{"compound": "TiNb₂C₂", "space_group": "R3̄m", "method": "DFT-r2SCAN", "magnetic moment [μB/atom]": 0.00}
{"compound": "Rb₄InHf₃SbO₁₂", "space_group": "P3m1", "method": "DFT-PBEsol", "magnetic moment [μB/atom]": 0.00}
{"compound": "CaCo₂Si₂", "space_group": "I4/mmm", "method": "DFT-r2SCAN", "magnetic moment [μB/atom]": 0.00}
{"compound": "SmCoGa₅", "space_group": "P4/mmm", "method": "DFT-r2SCAN", "remark": "4f moments left out", "magnetic moment [μB/atom]": 0.00}
{"compound": "UZnAsN", "space_group": "R3̄m", "method": "DFT-r2SCAN", "magnetic moment [μB/atom]": 0.50}
{"compound": "Co₄IrPd₄", "space_group": "P6₃/mmc", "method": "DFT-r2SCAN", "remark": "the magnetic order is undecided", "magnetic moment [μB/atom]": 0.09}
{"compound": "BePtBr₆", "space_group": "Cm", "method": "DFT-r2SCAN", "magnetic moment [μB/atom]": 0.00}
{"compound": "Co₃Ir₇", "space_group": "C2/m", "method": "DFT-r2SCAN", "magnetic moment [μB/atom]": 0.00}
{"compound": "scheelite-type PuGeO₄", "method": "r2SCAN+U", "magnetic moment [μB/atom]": 0.00}
{"compound": "Ra₅PS₃", "space_group": "Cm", "method": "r2SCAN+rVV10", "magnetic moment [μB/atom]": 0.00}
{"compound": "Pd₃Te", "space_group": "I4/mmm", "method": "DFT-r2SCAN", "magnetic moment [μB/atom]": 0.00}
{"compound": "RbSc₂Hf₅N₈", "space_group": "R3̄m", "method": "DFT (LDA)", "magnetic moment [μB/atom]": 0.00}